[HSE03] PdCu2Li2 (R-3m): volume per atom = 12.8 Å^3/atom
[PBEsol] Ir2RuWO8 (No. 35), +3% uniaxial strain along [100]: volume per atom = 10.9 Å^3/atom
[MACE-MPA-0 (machine-learned potential)] Cd6SSeTe4 (No. 8): bulk modulus K = 22 GPa
[WC] NbAg2CuS3Te (No. 9): calculated bandgap = 1.38 eV
[SCAN] AgAuTi2 (No. 139) (remark: doubtful: it includes the strain energy of another functional's geometry): ΔE relative to Pmma = 90.42 meV atom⁻¹
[r2SCAN] NbTaMn4O9 (No. 158) (remark: doubtful): electron effective mass = 0.99 m0
[HSE06] Nb8Mn (I4/mmm): calculated bandgap = 0.00 eV
[EAM (force field)] Cu4Ag5 (No. 139): volume per atom = 15.1 Å^3/atom
[PET-OMat-S (machine-learned potential)] Cr3Ge (No. 225): volume per atom = 12.8 Å^3/atom
[optB88-vdW] SnIn2Zr5 (No. 139): density of states N(E) averaged over approximately EF ± 0.2 eV = 0.885 states/eV per atom
[PBEsol] CaPb2NP (No. 123), on the lattice of Pb2CaNAs: density of states N(E) averaged over approximately EF ± 0.2 eV = 0.384 states/eV per atom
[vdW-DF3-opt2] Ti2GaC MAX phase (P63/mmc): calculated bandgap = 0.00 eV